Calculated properties

At the r²SCAN+rVV10 level, rutile TiO2 with 1 La for Ti and 1 interstitial H in 16 formula units (lowest arrangement found, stress-free, space group P1) (remark: not checked against measurements; the rutile cell is partly reconstructed; the rutile cell can't hold a distortion that may lower it) shows a mean bond length of Ti of 1.950 Å, a shortest bond of Ti of 1.817 Å, an effective coordination number of Ti of 5.6, a largest displacement of Ti from its ideal site of 0.23 Å, a mean bond length of La of 2.315 Å and a shortest bond of La of 2.248 Å. According to r²SCAN+rVV10, TiO2 in the rutile structure ((100) film clamped to the lattice of RhO2, space group Pnn2) (remark: not checked against measurements) has a mean bond length of Ti of 1.950 Å, a shortest bond of Ti of 1.883 Å, an effective coordination number of Ti of 5.6, a largest displacement of Ti from its ideal site of 0.14 Å and a largest displacement of O from its ideal site of 0.03 Å.